La2Pd2SbP [P-6m2] / r2SCAN / reflectivity at 450 nm 38 % / reflectivity at 550 nm 46 % / reflectivity at 633 nm 48 % / reflectivity at 650 nm 49 %
monoclinic Ca2CmNbO6 [Pc, monoclinic] / r2SCAN shifted to the HSE06 gap / direct absorption onset at α = 1 μm⁻¹ 5.13 eV / calculated optical absorption onset relative to Eg 0.20 eV / direct absorption onset at α = 10 μm⁻¹ 5.31 eV / α at 589 nm (direct transitions only) 0.00 per μm / η_max of an ideal 0.5 μm thick solar cell (direct transitions only) 0.0 %
orthorhombic La2Au3Ge [Fmmm, orthorhombic] / r2SCAN / Ge 4s PDOS per atom integrated over occupied states 1.5 / EF-referenced center of mass of the occupied Ge 4s partial DOS -8.45 eV / Ge 4p PDOS per atom integrated over occupied states 3.2 / EF-referenced center of mass of the occupied Ge 4p partial DOS -2.33 eV
triclinic Rb2CuPu3O12 [P-1, triclinic] / r2SCAN / CBM effective mass 2.90 m_0
hexagonal SrMg3Cu2 [P6/mmm, hexagonal] / r2SCAN / elastic constant C11 66.2 GPa / elastic constant C12 29.9 GPa / elastic constant C13 37.5 GPa / elastic constant C33 72.4 GPa / elastic constant C44 28.4 GPa
monoclinic LiY2OsO6 [P2_1/c, monoclinic] / HSE06 / calculated smallest direct gap 2.45 eV
cubic TiAuGa [F-43m, cubic] / r2SCAN / Ga 4p PDOS per atom integrated over occupied states 2.7 / band center ε_4p − E_VBM of occupied Ga states -2.38 eV
monoclinic Gd2NiPtO6 [P2_1/c, monoclinic] / r2SCAN+U / shortest Pt–O distance 2.02 Å / shortest Ni–O distance 2.03 Å / shortest Gd–O distance 2.27 Å
cubic LaScIr4 [F-43m, cubic] / r2SCAN (remark: metallic, and in good metals electrons carry most of the heat) / B/G 3.34 / longitudinal sound velocity vL 4.41 km/s / shear wave velocity 2.04 km/s / Debye sound velocity vD 2.30 km/s / θD 262 K / theoretical minimum κL 0.69 W/(m K)
MgSO4·5H2O [P-1] / r2SCAN+rVV10 / elastic constant C11 70.6 GPa / elastic constant C12 38.3 GPa / elastic constant C13 25.5 GPa / elastic constant C22 71.1 GPa / elastic constant C23 24.9 GPa / elastic constant C33 60.3 GPa
monoclinic TlB3O6 [C2, monoclinic] / r2SCAN / formation energy from the elements -2.09 eV/atom
rhombohedral Na3Tl3NiBr8 [R-3m, rhombohedral] / r2SCAN+U+rVV10 / mean atomic volume 31.1 Å^3/atom